Simulation summary

transition-state theory on optB88-vdW//r2SCAN+rVV10 run on bare Cu(111), reaction Hf(OtBu)4 → C16H35HfO4* + H* (by C-H scission; Hf(OtBu)4 = tetrakis(tert-butoxo)hafnium) at a full inhibitor layer of acetic acid (bound by AcOH → C2H3O2* + ½ H2; 6.7 per nm²), less one molecule per cell,, 1.48 nm² cell, gas at 10 Pa (remark: not checked against measurements; assumes that the H is carried off; the inhibitors move aside, over an unknown barrier; with estimated vibrations) finished: log10 of the net rate per site in s⁻¹, ignoring competing reactions (150 °C) = -16.3, log10 of the net rate per site in s⁻¹, ignoring competing reactions (250 °C) = -14.2, log10 of the net rate per site in s⁻¹, ignoring competing reactions (350 °C) = -12.8